Computed values

formula  system  method  remark  infrared band strength per cell, summed over the two in-plane axes [km/mol]
H-saturated Si0.5Ge0.5(100)-(2×1) with one H per dimerized surface atom  band of the twist of CH2 bonded to C and N (3 modes per cell) at the reacting site after the step Si-H* + Hf(NEtMe)4 → Si-Hf(NEtMe)3* + HNEtMe, 1.2 nm² cell  DFT (PBEsol)  not checked against measurements; one random arrangement of the alloy; the product may have lower forms; rough, from few k-points  22